Calculated properties

TlK3Cs2F6 [#12] | r2SCAN meta-GGA | electric field gradient Vzz at Cs -5.85 ×10²¹ V/m² | ηQ(Cs) 0.49 | Cs quadrupolar coupling magnitude 0.485 MHz | highest Cs NQR frequency 0.101 MHz | electric field gradient Vzz at Tl -3.93 ×10²¹ V/m² | ηQ(Tl) 0.70